Calculated properties

crystal; symmetry; system; theory; remark; energy of formation [eV]
cubic perovskite CsFeF3; -; neutral H_i, supercell size: 35 atoms, reference: pure elements; r2SCAN meta-GGA; doubtful: the cells may differ in a second way, such as a distortion that only some of them made, so their differences needn't come from the stated change; 1.61
HfZr2N3; P-6m2; neutral N interstitial, 48-atom cell, from the pure elements; r2SCAN+rVV10; doubtful: it includes the strain energy of another functional's geometry; 2.63
K2TlInO4; P2/m; neutral V_O (next to 2 In and 1 Tl), supercell size: 32 atoms, reference: pure elements; MACE-MPA-0 (machine-learned potential); -; 3.33
KAg2VO4; I-42m; neutral Vac_V, supercell size: 32 atoms, reference: pure elements; OFR2; doubtful: it includes the strain energy of another functional's geometry; 12.95
La2Ir4Sn3Ge; P-4m2; neutral V_Sn (4-fold site), supercell size: 30 atoms, reference: pure elements; r2SCAN+SOC; doubtful: it includes the strain energy of another functional's geometry; 0.93
SrLa2ZrO6; R3; neutral La vacancy (site 1 of 2), 70-atom cell, from the pure elements; SevenNet-l3i5 (machine-learned potential); -; 10.20
MgPd2Ga; Fm-3m; neutral Ga_Mg, supercell size: 32 atoms, reference: pure elements; HSE06 hybrid DFT; doubtful: it includes the strain energy of another functional's geometry; 0.36
Ag2AlAsS4; P1; neutral V_S (site 2 of 4), supercell size: 32 atoms, reference: pure elements; BEEF-vdW; doubtful: it includes the strain energy of another functional's geometry; 1.26